First-principles data

crystal & symmetry & system & theory & remark & result \\
\hline
inverse spinel Zn2SnO4 & P4_122, no. 91 & sodium interstitial & DFT-HSE06 & - & distance from the Na atom to its nearest neighbour, O (charge +1) 2.11 Å \\
polar orthorhombic (Pca21) Hf0.5Zr0.5O2 with N on 1.56% of the anion sites and F on 1.56% of the anion sites & - & stress-free, one quasi-random Hf16Zr16O62NF cell, single domain, axis 1 the long one and 3 along the polarization as counted from fluorite & DFT (LDA) & not checked against measurements & elastic constant C44 90 GPa; elastic constant C55 96 GPa; elastic constant C66 135 GPa \\
the gas-phase ion-pair formation e⁻ + Se(vinyl)Cl → SeCl⁻ + C2H3⁺ + e⁻ & - & - & CCSD(T)//ωB97X-D3(BJ) & not checked against measurements & thermochemical threshold energy at 0 K 9.22 eV \\
wurtzite GaN & P63mc & K on Ga's site, net spin 1 μB at charge +1 and 2 μB at charge 0 & DFT-HSE06 & the spin is unsure; may be a broken-symmetry spin state; such values missed their lab check & emission width at 0 K (electron capture at charge +1) 0.29 eV \\
gas-phase reaction Ru(C6H6)(tmm) → Ru(tmm) + C6H6 & - & tmm: trimethylenemethane & a collision-limit estimate on ωB97M-V//PBE0-D3(BJ) with Lindemann falloff & not checked against measurements; unsure, as CCSD(T) disagrees & log10 of an upper bound on the rate constant in s⁻¹ (300 °C, in 100 Pa of N2) -6.5 \\
otherwise H-covered Si(001)-2×1 & - & band of the symmetric C-H stretch of CH3 bonded to Si (one mode per cell) at the reacting site after the step SiH3CH3(g) → SiH2CH3* + H* (at the two atoms of one dimer (bare Ge and bare Ge)), 2.4 nm² cell & DFT-PBEsol & not checked against measurements; the product may have lower forms & infrared intensity (per cell, field normal to the surface) 0.4 km/mol \\
amorphous In-Zn oxide (In:Zn = 1:3) & - & hydroxyl's H at interstitial H (charge +1) & DFT-r2SCAN & such values missed their lab check, which had only other elements; a learned potential made the glass; some sites include a lasting rearrangement of the glass & size of the quadrupole coupling C_Q of ²H (mean over 15 sites) 0.220 MHz; size of the quadrupole coupling C_Q of ²H (lowest of 15 sites) 0.137 MHz; size of the quadrupole coupling C_Q of ²H (highest of 15 sites) 0.295 MHz; scatter (1σ) of the size of the quadrupole coupling C_Q of ²H (over 15 sites) 0.050 MHz; size of the quadrupole coupling C_Q of ²H (mean over the 3 sites where its O is bonded to 1 In and 2 Zn) 0.254 MHz; size of the quadrupole coupling C_Q of ²H (mean over the 9 sites where its O is bonded to 3 Zn) 0.214 MHz \\
hR6-CaSi2 & - & - & TASK & not checked against measurements & product ρλ of resistivity and mean free path (constant mean free path, along a) 42.3 ×10⁻¹⁶ Ω m²; product ρλ of resistivity and mean free path (constant mean free path, along c) 95.0 ×10⁻¹⁶ Ω m²; product ρλ of resistivity and mean free path (constant mean free path, averaged over directions) 51.9 ×10⁻¹⁶ Ω m² \\
amorphous In-Ga-Zn oxide (In:Ga:Zn = 3:1:2) & - & In atom (bonded to 5 O; 3.95 Å from the defect) at interstitial H (charge -1; as a hydroxyl; nearest metals Ga at 2.5 Å, In at 2.8 Å, Zn at 2.8 Å, Zn at 3.2 Å and Ga at 3.3 Å) & HSE06 on r2SCAN geometries & such values missed their lab check, which had only other elements; a learned potential made the glass; it may ionize in a larger cell; metals trap two of the electrons, and in HSE06 such forms are almost never as stable as charge +1 & quadrupole coupling C_Q of ¹¹⁵In 176 MHz \\
decomposition of surface-bound CHC(O)CC(C)O to surface-bound CC(O)CC(C)O and hydrogen adatom on Mo(321) & - & - & harmonic transition-state theory on optB88-vdW//rev-vdW-DF2 & the same calculation in rev-vdW-DF2 missed its lab check on barriers & log10 of the forward rate constant in s⁻¹ (200 °C) 4.1; log10 of the forward rate constant in s⁻¹ (300 °C) 5.7; log10 of the forward rate constant in s⁻¹ (400 °C) 6.8; log10 of the backward rate constant in s⁻¹ (300 °C, per site at unit coverages) 5.1 \\
SiClF2(ads) → SiF2(ads) + Cl(ads) on Si-terminated TaSi2(10-12) & - & - & harmonic transition-state theory on r2SCAN+rVV10//rev-vdW-DF2 & the same calculation in rev-vdW-DF2 missed its lab check on barriers & log10 of the forward rate constant in s⁻¹ (200 °C) 9.4; log10 of the forward rate constant in s⁻¹ (300 °C) 9.9; log10 of the forward rate constant in s⁻¹ (400 °C) 10.3; log10 of the backward rate constant in s⁻¹ (300 °C, per site at unit coverages) 8.4 \\
B-Ta2O5 & C2/c & B on Ta's site & DD-RSH-CAM & - & transition level above valence band (+3/+1) 1.90 eV; transition level below conduction band (+3/+1) 3.75 eV \\